short-circuited TiN(111)/Al₀.₆₇Sc₀.₃₃N(0001)/TiN(111) capacitor with a wurtzite film and Ti-terminated electrodes, 8 cation planes thick, ordered alloy with zigzag chains of the rarer cation, at -2% biaxial strain, rock-salt TiN strained to fit the film, abrupt single-domain model, at the interface that the polarization points toward | r²SCAN+rVV10 (remark: not checked against measurements; the electrode is strained by up to 7.5%) | number of contacts per unit area between film Sc and electrode Ti atoms 26.4 per nm² | d_min(Sc_film–Ti_electrode) 2.77 Å | average Sc(film)–Ti(electrode) contact distance 3.65 Å | number of contacts per unit area between film Al and electrode Ti atoms 22.6 per nm² | d_min(Al_film–Ti_electrode) 3.01 Å | average Al(film)–Ti(electrode) contact distance 3.04 Å